DFT results

Task: estimate the PBEsol result for LaIrAs in I4₁md, No. 109.
Answer: phonon-limited resistivity at 300 K 135.0 μΩ cm

Q: What does r2SCAN give for NaY₃SiS₇ in P6₃, No. 173?
A: The electronic permittivity is 6.33.

Q: What does HSE06 give for rutile (TiO₂)?
A: The net magnetic moment is 0.00 μB/atom.

Task: estimate the a fit to the RPA's screening (on r²SCAN's bands) result for Ba2Ag2Te3 in R-3m.
Answer: inverse range of the screening 1.18 Å⁻¹

Task: estimate the r²SCAN+rVV10 result for RbSn₂F₅ in Fmm2, No. 42.
Answer: net magnetic moment 0.00 μB/atom

Q: What does r²SCAN, averaged at 300 K give for CaMnAsH in R3̄m, No. 166?
A: The mean hole mass is 0.73 mₑ.

Q: What does isotropic Eliashberg theory in PBEsol give for Ti₂ON in R3̄m, No. 166?
A: The superconducting temperature by isotropic Eliashberg theory is 3.3 K.

Task: estimate the r2SCAN result for Li₅TaS₄Br₂ in Amm2, No. 38.
Answer: net magnetic moment 0.00 μB/atom

Task: estimate the r²SCAN+rVV10 result for Ba₂ZnGe₃ in Imm2, No. 44.
Answer: net magnetic moment 0.00 μB/atom

Q: What does r2SCAN give for MgBe₂F₆ in P1, No. 1?
A: The formation energy is -3.56 eV/atom.

Q: What does r2SCAN give for RbCu₃Cl₄ in I222, No. 23?
A: The density is 3.49 g/cm³, the energy above competing phases is 31 meV/atom and the cohesive energy is 3.20 eV/atom.

Task: estimate the r²SCAN+D4 result for HgAlF4 in P-1.
Answer: theoretical band gap 3.38 eV